Computed values

- aqueous [NbCl₆]⁻ ion, octahedral, S = 0: ωB97M-V/SMD//B3LYP-D4 with no outer waters intrinsic atomic orbital charge on Nb 1.23 e, mean intrinsic atomic orbital charge per Cl ligand -0.37 e
- aqueous [NbOCl(OH)₃(H₂O)]⁻ ion, S = 0 state in a distorted octahedral environment: ωB97M-V/SMD//B3LYP-D4 with no outer waters intrinsic atomic orbital charge on Nb 1.75 e, intrinsic atomic orbital charge on the Cl ligand -0.77 e, mean intrinsic atomic orbital charge per hydroxide ligand -0.47 e, intrinsic atomic orbital charge on the oxo ligand -0.71 e, intrinsic atomic orbital charge on the water ligand 0.16 e, intrinsic atomic orbital charge on the most positive H 0.434 e
- [NbO(H₃SiO₄)(OH)₂(H₂O)₂](aq), distorted octahedral, singlet, ligand bound by 1 O, protonated at O ×3; ligand, in any protonation state: silicate: ωB97M-V/SMD//B3LYP-D4 with no outer waters intrinsic atomic orbital charge on Nb 1.82 e, intrinsic atomic orbital charge on the H3SiO4 ligand -0.46 e, mean intrinsic atomic orbital charge per hydroxide ligand -0.44 e, mean intrinsic atomic orbital charge per water ligand 0.10 e, intrinsic atomic orbital charge on the oxo ligand -0.69 e, intrinsic atomic orbital charge on the most positive H 0.433 e
- aqueous [Nb(O2)3(H2O)]⁻, roughly capped octahedral, singlet, ligand bound by 6 O; ligand, in any protonation state: peroxide: ωB97M-V/SMD//B3LYP-D4 with no outer waters intrinsic atomic orbital charge on Nb 1.80 e, mean intrinsic atomic orbital charge per O2 ligand -1.00 e, intrinsic atomic orbital charge on the water ligand 0.20 e, intrinsic atomic orbital charge on the most positive H 0.448 e